Computed values

CoInSi (P21/m), under biaxial strain of +1% in the (010) plane
functional: PET-OMat-S (machine-learned potential)
remark: without LO-TO splitting
highest zone-center phonon frequency: 383 cm-1

InGa5P6 (Pmm2)
functional: GGA-PBEsol
remark: without LO-TO splitting
highest zone-center phonon frequency: 380 cm-1

Rb2AgNbO4 (I-42m)
functional: GGA-PBEsol
remark: without LO-TO splitting
highest zone-center phonon frequency: 789 cm-1

MgSiF6 (Fm-3m)
functional: r²SCAN
remark: without LO-TO splitting
highest zone-center phonon frequency: 740 cm-1

NaAg2TlCl6 (R3)
functional: GGA-PBEsol
remark: without LO-TO splitting
highest zone-center phonon frequency: 231 cm-1

Pb4GeSe3Te2 (R3m)
functional: r²SCAN
remark: without LO-TO splitting
highest zone-center phonon frequency: 152 cm-1

TiNbAu (P4/nmm), at 4 GPa
functional: r²SCAN
remark: without LO-TO splitting
highest zone-center phonon frequency: 257 cm-1

Na4AuIBrCl (P2/m)
functional: r²SCAN
remark: without LO-TO splitting
highest zone-center phonon frequency: 197 cm-1

ordered BeTe0.75Se0.25 (Amm2)
functional: r²SCAN
remark: without LO-TO splitting
highest zone-center phonon frequency: 521 cm-1

ordered In0.75Ga0.25Bi (P-4m2)
functional: PET-OMAD-S (machine-learned potential)
remark: without LO-TO splitting
highest zone-center phonon frequency: 165 cm-1

Rb2AsF5 (I4mm)
functional: r²SCAN
remark: without LO-TO splitting
highest zone-center phonon frequency: 611 cm-1

Ru2RhAg (Pmmm)
functional: PET-OMAD-S (machine-learned potential)
remark: without LO-TO splitting
highest zone-center phonon frequency: 228 cm-1